formula  space group  case  experiment  functional  total magnetic moment per atom [Bohr magnetons per atom]
CoCu₄  R-3m, No. 166  -  -  LDA  0.29
iron monoboride  Pnma, No. 62  -  saturation moment per atom 0.56 μB (extrapolated to 0 K)  PBE  0.56
beta-cobalt  -  (001)-layered antiferromagnetic order  Co (fcc, Fm-3m): saturation moment per atom 1.7 μB (bulk phase value)  r2SCAN  0.00
TaCrN₂  P4/mmm, No. 123  under biaxial strain of +3% in the (001) plane  -  LDA  0.59